Calculated properties

* NbCo2Ag (Pm-3m): PET-OMat-S (machine-learned potential) bulk modulus 154 GPa
* orthorhombic Al2 B3 In2 N7 (No. 44): SevenNet-0 (machine-learned potential) bulk modulus 226 GPa